DFT results

Sn2PtSe6 (space group P-31m), +1.5% biaxial strain in the (0001) plane
functional: rev-vdW-DF2
atomic volume: 25.7 Å3/atom

orthorhombic BaITe (space group Immm, #71)
functional: GGA-PBEsol
remark: doubtful
hole conductivity effective mass (directional harmonic mean): 1.253 m_e

rhombohedral ordered PbGeS0.5Te1.5 (space group R3m, #160)
functional: RS-DDH
theoretical E_gap: 0.93 eV

monoclinic NiPSe3 (space group C2/m, #12)
functional: r2SCAN+SOC
remark: not the ground state
net magnetization: 0.40 Bohr magnetons per atom

tetragonal ordered Cd0.8Mg0.2Te (space group I-4m2, #119)
functional: r²SCAN
E_form: -0.66 eV per atom

tetragonal SrYZn (space group I4/mmm, #139)
functional: r²SCAN
E_form: -0.13 eV per atom

trigonal Al5GaN6 (space group P31m, #157)
functional: RPA@r2SCAN
E_form: -1.45 eV per atom

rhombohedral BaNiSn2 (space group R-3m, #166)
functional: HSE
theoretical E_gap: 0.00 eV

tetragonal ordered BeS0.5Se0.5 (space group P-4m2, #115)
functional: HSE
atomic volume: 15.6 Å3/atom

AgCoP (space group F-43m), on the lattice of RhCoP
functional: r²SCAN
softest optical mode frequency at q = 0 (negative if unstable): 247.3 cm⁻¹

AlAsS3Se (space group P1)
functional: r²SCAN
static dielectric constant: 7.8

orthorhombic Si2WZr (space group Imm2, #44)
functional: HSE
atomic volume: 16.4 Å3/atom